First-principles data

Crystal & Space group & System & Functional & Remark & Result \\
\hline
surface decomposition of SiIOH* to SiOH* + I* on the Si termination of Mo3Si(110) & - & - & r2SCAN+rVV10//rev-vdW-DF2 & not checked against measurements & reaction energy (each species adsorbed separately) -0.15 eV \\
Ru (0001), bare & - & reaction CoCp2 → Co(C5H5)* + C5H5* (CoCp2 = bis(cyclopentadienyl)cobalt), 1.01 nm² supercell & rev-vdW-DF2//r2SCAN+rVV10 & not checked against measurements & reaction energy (from the separated reactants to the adsorbed products) -4.06 eV \\
Pd on W's site in amorphous WN & - & mean over sites & r²SCAN & not checked against measurements; a learned potential made the glass; some hops don't start from their lowest state; sites were chosen for an easy hop of the host's atom & barrier to hop into a neighbouring W vacancy 0.11 eV \\
cubic indium(III) phosphide & F-43m & Pb incorporated on the In sublattice, q = +1 & r²SCAN & - & displacement of Pb from the lattice site 0.00 Å \\
interstitial H in a stack of monoclinic HfO2(010) between Mo(110) electrodes with 5.6 more O per nm² & - & interface #1, 1.6 Å from the electrode's outermost atomic layer, 9.4×10¹³/cm² & HSE & one site in one model; not checked against measurements & formation energy at the electrode's Fermi level (against H2 molecules) -0.59 eV \\
bare TiN(100) & - & MoF6 adsorbed on a full inhibitor layer of acetic acid (bound by AcOH → C2H3O2* + ½ H2; 5.6 per nm²), less one molecule per cell,, 1.78 nm² cell, gas at 10 Pa & transition-state theory on optB88-vdW//r2SCAN+rVV10 & not checked against measurements; with estimated vibrations & log10 of the equilibrium fractional coverage by the intact molecule, ignoring reactions (400 °C) 0.0 \\
aqueous [ScF3(H2O)3] complex & - & oct., spin mult. 1 & B3LYP-D4/C-PCM with no outer waters & - & bond length from Sc to F 1.938 Å; bond length from Sc to water 2.267 Å \\
single Ir adatom on clean MgO(100) & - & - & r2SCAN+rVV10 & - & distance to the nearest O atom (at the easiest hop's saddle) 2.46 Å; height above the clean surface's outermost atom (at the easiest hop's saddle) 2.02 Å; Bader charge (at the easiest hop's saddle) -0.29 e; magnitude of its Hirshfeld spin moment (at the easiest hop's saddle) 2.65 μB \\
polar orthorhombic (Pca21) Hf0.5Zr0.5O2 with La on 6.25% of the cation sites, Ga on 6.25% of the cation sites and compensating vacancies on 3.12% of the O sites & - & stress-free, one quasi-random Hf14Zr14La2Ga2O62 cell, uniform polarization reversal with the polar and spacer layers swapping roles & r2SCAN+rVV10 & - & mean travel of the anions relative to the cations 0.484 Å; effective charge of an anion over its travel -1.96 e \\
a-SiO2 (4.1 OH/nm²) & - & reaction O-H* + Mo(NtBu)2(NMe2)2 → O-Mo(NtBu)2(NMe2)* + HNMe2 (Mo(NtBu)2(NMe2)2 = bis(tert-butylimido)bis(dimethylamido)molybdenum) at a full inhibitor layer of (dimethylamino)trimethylsilane (bound by SiMe3(NMe2) + H* → SiC3H9* + C2H7N; 2.8 per nm²), less one molecule per cell,, in-plane cell area 1.45 nm², pressure of the gas 10 Pa & transition-state theory on HSE06-D3(BJ)//r2SCAN+rVV10 & not checked against measurements; one patch of a glass that a learned potential made; the slab has a lower form; with estimated vibrations & log10 of the net rate per site in s⁻¹, ignoring competing reactions (150 °C) 1.5; log10 of the net rate per site in s⁻¹, ignoring competing reactions (250 °C) 0.4; log10 of the net rate per site in s⁻¹, ignoring competing reactions (350 °C) -0.4 \\
the gas-phase dissociation TaH2F → TaHF + H & - & - & CCSD(T)//ωB97X-D3(BJ) & not checked against measurements; a ground state's spin is unsure & bond dissociation energy at 0 K 3.30 eV \\
one hydrogen atom at an oxygen vacancy site in amorphous InGaZnO4 with a low density of 4.75 g/cm³ & - & q = -1, d(H–Zn) = 1.69 Å, d(H–In) = 1.84 Å, d_min(H···O) = 2.84 Å & r²SCAN & a learned potential made the glass; this method's wavenumbers just missed their lab check & highest harmonic wavenumber of H 1633 cm-1; Bader charge of H -0.43 e \\
gas-phase ScCl3···SiH2Cl2 adduct formed prior to ligand exchange to ScHCl2 and SiHCl3 & - & in the singlet electronic state & ωB97M-V//ωB97X-D3(BJ) & not checked against measurements & enthalpy at 298 K relative to the separated reactants -66.2 kJ/mol \\
first transition state in the aqueous cleavage of the B-N bond of B(OH)2-NHB(NH2)2 (a cluster model of boron nitride) by OH⁻ & - & 3 further explicit waters, etchant at 1 mol/L, associative path; at this point: B-O forms and H transfer & B3LYP-D4/C-PCM & - & B-N distance (bond to the leaving group) 1.475 Å; magnitude of the imaginary frequency 261 cm-1; B-O distance (forming bond) 1.873 Å; angle between the forming bond and the bond to the leaving group 105 degrees \\
the aqueous equilibrium [Fe(H2O)6]³⁺ + C7H5N2⁻ ⇌ [Fe(C7H6N2)(OH)(H2O)4]²⁺ + H2O & - & ligand, in any protonation state: benzimidazole & PBE0-D3(BJ)/SMD//B3LYP-D4 with no outer waters & the same calculation in ωB97M-V/SMD missed its lab check; the method's mean absolute error on like measurements is 8.8 log units & log10 of the binding constant at 25 °C 27.7 \\
zinc-blende ZnSe & F-43m & C on Zn's site & r²SCAN & - & unpaired electrons (charge +2) 0.0; unpaired electrons (charge +1) 1; unpaired electrons (charge 0) 0.0; unpaired electrons (charge -1) 1; unpaired electrons (charge -2) 0.0; unpaired electrons (charge -3) 1 \\
4H-silicon carbide & - & Ni incorporated on the Si sublattice, at the h site of Si, total magnetic moment 2 μ_B for q = 0 and 3 μ_B for q = -1 & HISS & this method missed its lab check & transition level above valence band (0/-1) 0.98 eV; transition level below conduction band (0/-1) 2.71 eV \\
reaction Si(CH3)(N(C(CH3)(NCH3))(CH3))* → SiN(C(CH3)(NCH3))(CH3)* + CH3* on Cu(111) & - & - & RPBE//rev-vdW-DF2 & not checked against measurements & reaction energy (each species adsorbed separately) 0.73 eV \\
NbRh intermetallic & Pmma & - & r2SCAN + spin-orbit coupling & not checked against measurements; the lattice has imaginary phonons at 295 K in one or more functionals & ballistic conductance per area (across the (001) plane) 0.897 ×10¹⁵ S/m²; ballistic conductance per area (across the (100) plane) 0.681 ×10¹⁵ S/m²; ballistic conductance per area (across the (010) plane) 0.963 ×10¹⁵ S/m²; ballistic conductance per area (across the (110) plane) 0.970 ×10¹⁵ S/m²; ballistic conductance per area (across the (101) plane) 0.885 ×10¹⁵ S/m²; ballistic conductance per area (across the (011) plane) 1.02 ×10¹⁵ S/m² \\
otherwise H-covered Ge(001)-2×1, with its top layer of Si & - & band of the bend of SiH bonded to two Ge (mixed with the bend of H bonded to two Si; the lower in wavenumber of 2 such; one mode per cell) at the reacting site after the step Cl* + H* → HCl(g) (with both atoms from the first of two neighbouring top atoms that aren't dimerised (SiH-Cl and SiH-H); each site atom also has an outer H), cell area 2.6 nm² & r2SCAN+rVV10 & the product may have lower forms & harmonic wavenumber 397 cm-1; harmonic wavenumber with D in place of H 285 cm-1 \\
Si substituting for Ti at the metastable form of the coincidence interface of C54 TiSi2(001) with N-terminated TiN(111) & - & antisite density one per 1.38 nm², 7:19 coincidence cell, 4.2° rotation, TiN strained by -3.1% and -3.6%, cell setting with a shortest and c longest & RPBE & the same calculation in r2SCAN missed its lab check; an idealized interface, with no sites tried inside the TiN; the clean interface may be only metastable; the fracture surfaces are metastable; the host has moments that may be an artifact; the conductor would break within itself first & Rice-Wang change in the work of separation per antisite atom (negative if embrittling) (antisite atom on the TiSi2 fracture surface) -1.88 eV \\
NH3/Pt(111) & - & surface cell area 1.29 nm² & r2SCAN+rVV10//rev-vdW-DF2 & - & mean adsorption energy per adsorbate (negative if bound) (0.8 per nm²) -1.36 eV; mean adsorption energy per adsorbate (negative if bound) (3.1 per nm²) -1.10 eV; mean adsorption energy per adsorbate (negative if bound) (4.7 per nm²) -0.88 eV \\
a-Al2O3 (7.2 OH/nm²) & - & reaction PCl3 → PCl2(HO)* + Cl* (in which its P-Cl bond parts, with what it took from the surface in brackets), 1.11 nm² supercell & ωB97M-V//r2SCAN+rVV10 & not checked against measurements; a product has no bond to the surface, and might desorb; one patch of a glass that a learned potential made; the slab has a lower form & reaction energy (from the separated reactants to the adsorbed products, with the surface annealed) -1.41 eV \\
gaseous CF2ICF2I & - & name: tetrafluoro-1,2-diiodoethane & binary-encounter-Bethe (BEB) theory on Hartree-Fock orbitals with an ωB97M-V threshold & not checked against measurements & electron-impact ionization rate coefficient (Maxwellian electrons, kT = 2 eV) 4.3e-16 m³/s; electron-impact ionization rate coefficient (Maxwellian electrons, kT = 3 eV) 3.4e-15 m³/s; electron-impact ionization rate coefficient (Maxwellian electrons, kT = 5 eV) 2.1e-14 m³/s; electron-impact ionization rate coefficient (Maxwellian electrons, kT = 10 eV) 1.1e-13 m³/s \\
third transition state in the aqueous cleavage of the Si-O bond of Si(OH)3-OSn(OH)3 (a cluster model of a silicate of Sn) by water (helped by H3PO4) & - & 3 further explicit waters, etchant at 1 mol/L, associative path; at this point: H transfer & B3LYP-D4/C-PCM & - & Si-O distance (bond to the leaving group) 1.735 Å; magnitude of the imaginary frequency 492 cm-1 \\
beta-gallium(III) oxide & - & Si incorporated on the Ga sublattice, tetrahedral Ga position, defect charge +1, defect conc. 1E20/cm³, carrier–phonon scattering omitted & r2SCAN + T-matrix and Boltzmann transport & this method missed its lab check on dopants that give free carriers; the defect's scattering is probably a little low & mean phonon-defect scattering rate from the force-constant change alone (1.5 THz) 1.3 ns⁻¹; mean phonon-defect scattering rate from the force-constant change alone (2 THz) 11 ns⁻¹; mean phonon-defect scattering rate from the force-constant change alone (3 THz) 48 ns⁻¹; mean phonon-defect scattering rate from the force-constant change alone (4 THz) 54 ns⁻¹; mean phonon-defect scattering rate from the force-constant change alone (6 THz) 47 ns⁻¹ \\
aqueous [Ni(NH2OH)2(H2O)4]²⁺ ion & - & octahedral, triplet, ligand bound by 2 amine N, protonated at O on N ×2; ligand, in any protonation state: hydroxylamine & B3LYP-D4/C-PCM with no outer waters & - & O-H bond length of the most positive H 0.971 Å; zero-point energy 488.3 kJ/mol; coordination number of Ni 6 \\
vdW stack of 6 MoSe2 monolayers in AbA/BcB/CaC/AbA/BcB/CaC registry & - & stacking order: bottom → top, anions: uppercase & r2SCAN+rVV10 & not checked against measurements & mean electrostatic potential at layer 5's atoms minus layer 4's (from the bottom) -50.5 mV; electron transfer upward from layer 4 to layer 5 1.53 ×10¹² cm⁻²; mean electrostatic potential at layer 6's atoms minus layer 5's (from the bottom) -56.0 mV; electron transfer upward from layer 5 to layer 6 1.57 ×10¹² cm⁻² \\
OH⁻-induced Ge–Ge cleavage of GeH(GeH3)(OH)-GeH3 in water (cluster model for Ge) & - & explicit solvation by 3 further H2O, 1 mol dm⁻³ etchant, direct mechanism involving no adduct, as an alternative to the lowest route found & ωB97M-V/C-PCM//B3LYP-D4 & this method missed its lab check; ωB97M-V's barriers for Ge and SiGe are far above those from measured etch rates & Gibbs energy barrier at 25 °C (largest rise from the reactants or any minimum reached first) 70.1 kJ/mol \\
gaseous TiI2 & - & name: titanium diiodide & CCSD(T)//ωB97X-D3(BJ) & not checked against measurements; a ground state's spin is unsure; probably a little low, as the bonds to iodine come out too short & anion vertical detachment energy 1.63 eV \\
hydrogenated amorphous silicon nitride (SiN:H) with 20% H (modelled as Si44N62H26) & - & reaction Si-N + HBr → Si-Br + H-N of one molecule with one Si-N bond, lowest found in a search over such bonds & r2SCAN on r2SCAN+rVV10 geometries & the same calculation in r2SCAN+rVV10 missed its lab check on reaction energies; the glass is a bond-switching model; includes a lasting rearrangement of the glass & reaction energy (from the free gas and the empty glass, negative if favourable) -0.90 eV \\
a free-standing (010) film of 6 cation layers cut from polar orthorhombic (Pca21) Hf0.5Zr0.5O2 & - & polar axis c, Hf and Zr in alternate planes, at +3% biaxial strain, bare & r2SCAN+rVV10 & not checked against measurements; the k-mesh can miss a band edge & electron affinity (from the bulk band edge, mean of both faces) 3.48 eV \\